Calculated properties

We ran PBEsol on the band of the Hf-O stretch of O bonded to Hf and Mo (mixed with the Mo-Cl stretch of Cl bonded to Mo; one mode per cell) at the reacting site after the step MoCl5 → MoCl4* + Cl* on bare monoclinic HfO2 (-111) slab (lateral cell size 1.3 nm²) (remark: such values missed their lab check in r2SCAN+rVV10; the product may have lower forms) and found that its harmonic vibrational frequency is 400 cm-1.